Computed values

At the DFT-HSE06 level, MgOs2O6 (space group P321) shows a computed bandgap energy of 1.12 eV.